Computed values

monoclinic Y$_2$ScIn$_3$N$_6$ (Pm, #6); GGA-PBEsol (remark: doubtful: it includes the strain energy of another functional's geometry); YSc$_2$N$_3$–YIn$_2$N$_3$ mixing energy (Cmcm endmembers as reference) 14.17 meV/atom